Simulation summary

SiO2 layer on Si(001), Si dangling bond (backed by three Si, a model of the Pb1 centre) with added SH near the interface, located in Si, interface 2 at a distance of 0.7 Å by r2SCAN (remark: one site in one model; shallow levels aren't counted; a lower structure may be missing) => stable charge across the gap of Si 0.00 e
zincblende Si0.5Ge0.5, phosphorus–vacancy defect pair (P_Ge–v_Si), an ordered alloy, charge -1, spin 1, about C3v symmetry, nucleus: Si with 4 Ge at 2.40 to 2.41 Å, 2.41 Å from the atom with the most spin, mean of 3 alike by DD-PBE0 on HSE06 geometries (remark: the ground state is unsure) => net spin on the atom (in its Voronoi cell) 0.030 electrons
reaction Al(CH3)3* → Al(CH3)2* + CH3* on Al/Ni-terminated NiAl(110) precovered with 4.3 CO per nm², A = 0.94 nm² by RPBE//rev-vdW-DF2 (remark: the reactant is unbound in this method, so this means little) => activation barrier from the adsorbed reactant 0.18 eV
dissociation of adsorbed MoO2F2 into adsorbed MoO2F and F on H-precovered Mo(110) (10.7 H atoms per nm²), A = 1.12 nm² by RPBE//rev-vdW-DF2 => activation barrier from the adsorbed reactant 0.52 eV, energy of the transition state relative to the gas-phase reactant -1.40 eV, energy of the transition state less that on the clean surface, both relative to the gas 0.62 eV
bare TiN(100), butanal adsorbed, 1.16 nm² cell by r2SCAN+rVV10 (remark: not checked against measurements) => molecular adsorption energy (negative if bound) -1.59 eV
bare (110) face of tungsten, reaction Ru(EtCp)2 → Ru(EtCp)* + EtCp* (Ru(EtCp)2 = bis(ethylcyclopentadienyl)ruthenium) at a full inhibitor layer of acetic acid (bound by AcOH → C2H3O2* + ½ H2; 7.4 per nm²), 1.48 nm² surface unit cell, gas-phase pressure of 10 Pa by transition-state theory on rev-vdW-DF2//r2SCAN+rVV10 (remark: not checked against measurements; a surface atom is drawn up, over an unknown barrier; from a constrained structure, not a true saddle; its electronic state is in doubt; the final products' energy is unknown; the inhibitors move aside, over an unknown barrier; with estimated vibrations) => log10 of the net rate per site in s⁻¹, ignoring competing reactions (150 °C) -117.0, log10 of the net rate per site in s⁻¹, ignoring competing reactions (250 °C) -95.0, log10 of the net rate per site in s⁻¹, ignoring competing reactions (350 °C) -80.0
initially bare AlN(10-10), after replacing 1.1 N per nm² by 3 Br each, 0.93 nm² cell by r2SCAN+rVV10 (remark: from a provisional projection) => mean ICOHP of the intact back bonds to N before the modification (surface Al bonded to 1 Br of the added atoms) -5.94 eV, mean ICOHP of the intact back bonds to N after the modification (surface Al bonded to 1 Br of the added atoms) -5.74 eV
amorphous phase of In-Ga-Zn-O with 2:1:3 cation stoichiometry, O atom (bonded to 2 In, 1 Ga and 1 Zn; 2.99 Å from the defect) at an O vacancy holding one H (charge +1; as H on metal; the missing O was bonded to 1 In, 2 Ga and 1 Zn; nearest metals Ga at 1.8 Å, Zn at 2.0 Å, Ga at 2.3 Å, In at 2.6 Å and In at 3.3 Å) by r2SCAN (remark: such values missed their lab check; a learned potential made the glass) => quadrupole coupling C_Q of ¹⁷O 2.50 MHz, field-gradient asymmetry η 0.78